According to r2SCAN + SOC, calcium scandium hafnium sulfide (CaSc₂HfS₆) (R3) has a valence split off energy of 0.12 eV, a valence spin splitting of 0.00 meV, a valence spin splitting coefficient α of 0.05 eV Å and a conduction spin splitting of 24 meV.
At the r2SCAN + SOC level, Al₄C₂SeS (I4̄) shows a valence split off energy of 0.11 eV, a valence spin splitting of 0.00 meV and a conduction spin splitting of 0.00 meV.
According to r2SCAN + SOC, lanthanum copper arsenide (La₃Cu₃As₄) (I4̄3d) has a valence split off energy of 0.17 eV, a valence spin splitting of 0.00 meV and a conduction spin splitting of 0.00 meV.
At the r2SCAN + SOC level, Zn₃NF₃ (Pm3̄m) shows a valence split off energy of 0.052 eV, a valence spin splitting of 0.00 meV, a valence spin splitting coefficient α of 0.00 eV Å, a conduction spin splitting of 0.00 meV and a conduction spin splitting coefficient α of 0.00 eV Å.
According to r2SCAN + SOC, magnesium gallium tin arsenide (MgGa₂SnAs₄) (I4̄2m) has a valence split off energy of 0.32 eV, a valence spin splitting of 0.00 meV, a conduction spin splitting of 0.00 meV and a conduction spin splitting coefficient α of 0.06 eV Å.
At the r2SCAN + SOC level, Zn₂Sn₂SbP₃ (C2) shows a valence split off energy of 0.24 eV, a valence spin splitting of 13 meV, a valence spin splitting coefficient α of 0.89 eV Å, a conduction spin splitting of 5 meV and a conduction spin splitting coefficient α of 0.50 eV Å.
At the r2SCAN + SOC level, Ba3InSe4Cl (I4/mcm) shows a valence split off energy of 0.40 eV, a valence spin splitting of 0.00 meV, a valence spin splitting coefficient α of 0.00 eV Å, a conduction spin splitting of 0.00 meV and a conduction spin splitting coefficient α of 0.00 eV Å.
According to r2SCAN + SOC, silver vanadium selenide (Ag₃VSe₄) (P4̄3m) has a valence split off energy of 0.063 eV, a valence spin splitting of 0.00 meV and a conduction spin splitting of 0.00 meV.
According to r2SCAN + SOC, ZrAuGa (F-43m) has a valence split off energy of 0.61 eV, a valence spin splitting of 0.00 meV, a conduction spin splitting of 0.00 meV and a conduction spin splitting coefficient α of 0.14 eV Å.
According to r2SCAN + SOC, AgCu3Ta4O12 (Im-3) has a valence split off energy of 0.034 eV, a valence spin splitting of 0.00 meV, a valence spin splitting coefficient α of 0.00 eV Å, a conduction spin splitting of 0.00 meV and a conduction spin splitting coefficient α of 0.00 eV Å.
According to r2SCAN + SOC, KLaS2 (R-3m) has a valence split off energy of 0.11 eV, a valence spin splitting of 0.00 meV, a valence spin splitting coefficient α of 0.00 eV Å, a conduction spin splitting of 0.00 meV and a conduction spin splitting coefficient α of 0.00 eV Å.
At the r2SCAN + SOC level, lithium gallium nitride (Ia3̄) shows a valence split off energy of 0.010 eV, a valence spin splitting of 0.00 meV, a valence spin splitting coefficient α of 0.00 eV Å, a conduction spin splitting of 0.00 meV and a conduction spin splitting coefficient α of 0.00 eV Å.
At the r2SCAN + SOC level, lithium zinc gallium selenide (LiZn₂GaSe₄) (I4̄2m) shows a valence split off energy of 0.38 eV, a valence spin splitting of 0.00 meV, a valence spin splitting coefficient α of 0.09 eV Å and a conduction spin splitting of 0.00 meV.
According to r2SCAN + SOC, lanthanum rhodium oxide (La₃RhO₆) (R3̄) has a valence split off energy of 0.19 eV, a valence spin splitting of 0.00 meV, a valence spin splitting coefficient α of 0.00 eV Å, a conduction spin splitting of 0.00 meV and a conduction spin splitting coefficient α of 0.00 eV Å.
According to r2SCAN + SOC, barium lanthanum copper selenide (BaLaCuSe₃) (Cmcm) has a valence split off energy of 0.16 eV, a valence spin splitting of 0.00 meV, a valence spin splitting coefficient α of 0.00 eV Å, a conduction spin splitting of 0.00 meV and a conduction spin splitting coefficient α of 0.00 eV Å.
At the r2SCAN + SOC level, silver vanadium telluride (Ag₃VTe₄) (P4̄3m) shows a valence split off energy of 0.29 eV, a valence spin splitting of 4 meV and a conduction spin splitting of 0.00 meV.
According to r2SCAN + SOC, sodium lithium yttrium sulfide (NaLiY₂S₄) (Imma) has a valence split off energy of 0.10 eV, a valence spin splitting of 0.00 meV, a valence spin splitting coefficient α of 0.00 eV Å, a conduction spin splitting of 0.00 meV and a conduction spin splitting coefficient α of 0.00 eV Å.
According to r2SCAN + SOC, defect chalcopyrite HgIn₂Te₄ (I4̄) has a valence split off energy of 0.80 eV, a valence spin splitting of 0.00 meV, a valence spin splitting coefficient α of 0.17 eV Å, a conduction spin splitting of 0.00 meV and a conduction spin splitting coefficient α of 0.26 eV Å.
At the r2SCAN + SOC level, radium magnesium antimonide (RaMg₂Sb₂) (P3̄m1) shows a valence split off energy of 0.68 eV, a valence spin splitting of 0.00 meV, a valence spin splitting coefficient α of 0.00 eV Å, a conduction spin splitting of 0.00 meV and a conduction spin splitting coefficient α of 0.00 eV Å.
At the r2SCAN + SOC level, zinc dichloride (Pna2₁) shows a valence split off energy of 0.095 eV, a valence spin splitting of 0.00 meV and a conduction spin splitting of 0.00 meV.
At the r2SCAN + SOC level, strontium yttrium silver selenide (SrYAgSe₃) (Cmcm) shows a valence split off energy of 0.29 eV, a valence spin splitting of 0.00 meV, a valence spin splitting coefficient α of 0.00 eV Å, a conduction spin splitting of 0.00 meV and a conduction spin splitting coefficient α of 0.00 eV Å.
According to r2SCAN + SOC, Sr5OSe4 (I4) has a valence split off energy of 0.36 eV, a valence spin splitting of 0.00 meV and a conduction spin splitting of 0.00 meV.
At the r2SCAN + SOC level, Sr3GeO (Pnma) shows a valence split off energy of 0.14 eV, a valence spin splitting of 0.00 meV, a valence spin splitting coefficient α of 0.00 eV Å, a conduction spin splitting of 0.00 meV and a conduction spin splitting coefficient α of 0.00 eV Å.
According to r2SCAN + SOC, cubic BZO (Pm3̄m) has a valence split off energy of 0.017 eV, a valence spin splitting of 0.00 meV, a valence spin splitting coefficient α of 0.00 eV Å, a conduction split off energy of 0.083 eV and a conduction spin splitting of 0.00 meV.
According to r2SCAN + SOC, SrZnOSe (Cmc2₁) has a valence split off energy of 0.26 eV, a valence spin splitting of 0.00 meV, a valence spin splitting coefficient α of 0.12 eV Å, a conduction spin splitting of 0.00 meV and a conduction spin splitting coefficient α of 0.07 eV Å.
At the r2SCAN + SOC level, yttrium gallium fluoride (YGaF₆) (Fm3̄m) shows a valence split off energy of 0.033 eV, a valence spin splitting of 0.00 meV, a valence spin splitting coefficient α of 0.00 eV Å, a conduction spin splitting of 0.00 meV and a conduction spin splitting coefficient α of 0.00 eV Å.
According to r2SCAN + SOC, Sr₆Ge₂NF (Fm3̄m) has a valence split off energy of 0.14 eV, a valence spin splitting of 0.00 meV, a valence spin splitting coefficient α of 0.00 eV Å, a conduction spin splitting of 0.00 meV and a conduction spin splitting coefficient α of 0.00 eV Å.
According to r2SCAN + SOC, beryllium selenide (P4/nmm) has a valence split off energy of 0.43 eV, a valence spin splitting of 0.00 meV, a valence spin splitting coefficient α of 0.00 eV Å, a conduction spin splitting of 0.00 meV and a conduction spin splitting coefficient α of 0.00 eV Å.
According to r2SCAN + SOC, zirconium titanium palladium antimonide (ZrTi₂Pd₄Sb₄) (I4̄2m) has a valence split off energy of 0.13 eV, a valence spin splitting of 0.00 meV, a conduction spin splitting of 11 meV and a conduction spin splitting coefficient α of 0.07 eV Å.
According to r2SCAN + SOC, Ag₂CdSiTe₄ (I4̄2m) has a valence split off energy of 0.62 eV, a valence spin splitting of 2 meV, a valence spin splitting coefficient α of 0.23 eV Å, a conduction spin splitting of 0.00 meV and a conduction spin splitting coefficient α of 0.08 eV Å.
According to r2SCAN + SOC, CaYCuSe2S (Cmcm) has a valence split off energy of 0.11 eV, a valence spin splitting of 0.00 meV, a valence spin splitting coefficient α of 0.00 eV Å, a conduction spin splitting of 0.00 meV and a conduction spin splitting coefficient α of 0.00 eV Å.
At the r2SCAN + SOC level, yttrium platinum antimonide (F4̄3m) shows a valence split off energy of 0.72 eV, a valence spin splitting of 2 meV and a conduction spin splitting of 0.00 meV.